DFT results

* Ac2GeCl2 in P-3m1, at 600 K: r2SCAN+rVV10 50% thermal conductivity accumulation frequency 35 cm^-1, 90% thermal conductivity accumulation frequency 93 cm^-1
* Sc4RhIr2 in R-3m, no. 166: PBEsol + spin-orbit coupling a-axis resistivity at 300 K 26 micro-ohm cm, resistivity parallel to c at 300 K 20 micro-ohm cm
* NaGe2N3 in Cmc2_1, no. 36: DFT (r2SCAN) mean LO phonon frequency ωLO 82 meV
* erbium ferrite (ErFeO3) in Pnma, no. 62, at 300 K: r2SCAN+U median mean free path Λ of thermal energy carriers 54 nm, median heat-carrier speed 2.9 km s⁻¹, median τph (heat carriers) 15 ps
* delta-zinc(II) chloride: r2SCAN and r2SCAN+rVV10 max. EO coefficient rij 2.39 pm/V, (n³r)_max 12.5 pm/V, largest electro-optic n³r normalised to the permittivity along the field 2.30 pm/V
* Ag2BeGeSe4 in I-4, no. 82, at 300 K: DFT (r2SCAN) phononic part of the thermal conductivity 0.80 W/mK, isotopically pure lattice thermal conductivity 0.81 W/mK, lattice thermal conductivity at a crystallite size of 100 nm 0.65 W/mK, lattice component of thermal diffusivity 0.48 mm²/s, heat capacity at constant volume (Cv) 1.66 MJ/(m³ K), heat-capacity-weighted anharmonic phonon linewidth as a percentage of frequency 4.7
* Ba2YInO5 in Cmc2_1, no. 36: DFT (r2SCAN) square root of the a-axis mean-square displacement of In at 298 K 0.072 Å, rms displacement of In along the b axis at 298 K 0.082 Å, u_rms,∥c(In, 298 K) 0.089 Å, square root of the a-axis mean-square displacement of O at 298 K 0.091 Å, rms displacement of O along the b axis at 298 K 0.087 Å, u_rms,∥c(O, 298 K) 0.100 Å
* NbS4 in C2/c, no. 15, at 300 K: r2SCAN+rVV10 median velocity of phonons carrying heat along the worst-conducting direction 1.2 km s⁻¹, median relaxation time τ of the heat carriers in the most thermally resistive direction 16 ps
* AgIn2AsSe2 in I-4m2: r2SCAN+rVV10 u_rms,∥c(Se, 298 K) 0.125 Å, root-mean-square displacement of selenium perpendicular to the c axis at 298 K 0.148 Å
* CaNb3O6 in Immm, no. 71: DFT (r2SCAN) formation energy relative to the convex hull 12 meV atom⁻¹, E_coh 6.72 eV per atom, density 5.65 g cm⁻³
* B-type dysprosium sesquioxide, free holes: r2SCAN + spin-orbit coupling maximum PF/τ at 300 K 17 ×10¹⁰ W/(m K² s), maximum PF/τ at 600 K 23 ×10¹⁰ W/(m K² s), maximum PF/τ at 900 K 24 ×10¹⁰ W/(m K² s)
* Hf2TiNi2Rh2As4 in Pm, no. 6, at 600 K: DFT (r2SCAN) (remark: metallic, and in good metals electrons carry most of the heat; the lattice part leaves out scattering by electrons, so may be too high) phononic part of the thermal conductivity 2.0 W/mK, isotopically pure lattice thermal conductivity 2.0 W/mK, lattice thermal conductivity at a crystallite size of 100 nm 1.5 W/mK, lattice component of thermal diffusivity 0.79 mm²/s, heat capacity at constant volume (Cv) 2.54 MJ/(m³ K), heat-capacity-weighted anharmonic phonon linewidth as a percentage of frequency 3.3